DFT results

Formula & Space group & System & Method & Remark & Result \\
\hline
AuNi$_{2}$Zn & I$\bar{4}$m2 & at the lattice parameters of AuCu$_{2}$Zn & r²SCAN & - & N(E) within ~0.2 eV of E$_{F}$ 1.141 states/eV per atom; average v$_{F}$ 2.326 10⁵ m/s; spin polarization P close to the Fermi level -69.70 %; largest single-site spin moment (m$_{max}$) 0.510 μ_B \\
ZrTi$_{3}$N$_{2}$S$_{2}$ & P3m1 & - & DFT-LDA & - & N(E) within ~0.2 eV of E$_{F}$ 0.402 states/eV per atom \\
MgZnAl & P$\bar{6}$2m & - & HSE & - & atomic volume 18 Å^3/atom \\
ordered Mg$_{0.5}$Cd$_{0.5}$ & P4/mmm & - & GGA-PBEsol & doubtful & average v$_{F}$ 12.39 10⁵ m/s \\